When Mg2Si5N8 [#9] is calculated with r²SCAN, the volume is 11.2 Å³ per atom. We ran r2SCAN+U+rVV10 on NbVCl6 [#162] (remark: the magnetic order is undecided) and found that its largest atomic moment is 2.30 μB, its magnetisation is 0.12 T and its lead of parallel spins over the best other order is 0.0 meV per magnetic atom. When Ag2SiS3 [#14] is calculated with r²SCAN, the volume is 21.5 Å³ per atom. We ran r2SCAN+rVV10 on ThSiTe [#139] and found that its net moment is 0.00 μB per atom. We ran HSE06 on Cs2LiTlF6 [#225] and found that its calculated band gap is 5.45 eV. When the (010) surface of CaMgO2 [Pmmn] is calculated with r²SCAN, the ionization potential is 4.58 eV. When YSb3S6 [#11] is calculated with diffusion Monte Carlo on cohesion (with LDA's fixed nodes), the cohesive energy by diffusion Monte Carlo is 3.734 eV per atom. When Rh2InTe [#14] is calculated with r2SCAN+rVV10, the volume is 18.6 Å³ per atom. When BaCaPb [#62] is calculated with rev-vdW-DF2, the energy of formation is -0.65 eV per atom. When Si3As4 [P-43m] is calculated with r2SCAN, under hydrostatic pressure, the bulk modulus under hydrostatic pressure is 65.9 GPa. When Fe9Ga [#123] is calculated with r²SCAN, the shear modulus is 61 GPa and the Young's modulus is 163 GPa. We ran r²SCAN on zinc telluride [#216] (non-spin-polarized) and found that its shear modulus is 25.2 GPa and its Young's modulus is 64.7 GPa. In experiments on ZnTe (F-43m), the shear modulus is 23.5 GPa and the Young's modulus is 61.1 GPa.